Compound	Symmetry	System	Method	Remark	Result
Ag5Sn	P-62m, #189	-2% (0001) biaxial strain	HSE	doubtful	energy difference ΔE with respect to the unstrained lattice 8.156 meV per atom
A15 Nb3Ge	-	ε_[001] = +3%, uniaxial	PET-OMat-S (machine-learned potential)	-	energy difference ΔE with respect to the unstrained lattice 7.910 meV per atom; σ (uniaxial, tension positive) 4.421 GPa
NaLiIn2Te4	I-4, #82	[001]–[100] shear strain: +4.5%	PBEsol+D3(BJ)	-	energy difference ΔE with respect to the unstrained lattice 1.533 meV per atom; σ_shear 0.335 GPa
SrGeP2O8	C2/m	-1% uniaxial strain along [010]	MACE-MPA-0+D3(BJ) (machine-learned potential)	-	energy difference ΔE with respect to the unstrained lattice 0.815 meV per atom; σ (uniaxial, tension positive) -2.105 GPa